wadsleyite (magnesium orthosilicate) in Imma, +3.6% equibiaxial strain in (001)
functional: MS-PBEl
calculated smallest valence-to-conduction band gap at the same k-point: 5.023 eV
experimental value: unstrained Mg2SiO4 (forsterite, Pnma): band gap 7.8 eV

W in Pm-3n, -1% uniaxial strain along [111]
functional: EAM (force field)
strain energy per atom: 1.132 meV atom⁻¹
σ_uniaxial (tensile > 0): -2.339 GPa

C2HgN2Se2 in C2/m, under 1 GPa pressure
functional: GLLB-SC
hole effective mass (harmonic mean over directions): 1.052 m0

Sc2Al3SiGe in P-1, +1.5% equibiaxial strain in (001)
functional: PBEsol
DOS near EF (about ±0.4 eV): 0.311 states/eV per atom
strain energy per atom: 5.004 meV atom⁻¹
mean in-plane stress σ∥ (positive = tensile): 2.969 GPa

AuBr3 in P21/c
functional: rev-vdW-DF2
mean first-shell distance ⟨R⟩ for the Br site: 2.480 Å

ZrGeO4 (zirconium germanate) in P21/c
functional: HSEsol
calculated smallest valence-to-conduction band gap at the same k-point: 4.217 eV

Mg3LaHf2 in P4/mmm
functional: HSE06
remark: doubtful: it relaxed to a cell whose proportions differ from the given one's by over 8%
minimum optical phonon frequency ω_min at the Γ point (imaginary modes negative): 55.85 cm⁻¹

intermetallic CoPd4Sn5 in P4/mmm
functional: MACE-MPA-0 (machine-learned potential)
ΔEf: -0.26 eV/atom

europium cobalt rhodium phosphide EuCoRh4P2 in Immm
functional: PET-OMat-S (machine-learned potential)
ΔEf: -0.72 eV/atom

GeC in P-4m2
functional: LAK
V/N: 13.1 Å^3/atom

K2InBiCl6 in R3
functional: HSE06
V/N: 34.9 Å^3/atom

intermetallic Lu4ScCd5 in P4/mmm
functional: PET-OMat-S (machine-learned potential)
incompressibility: 61 GPa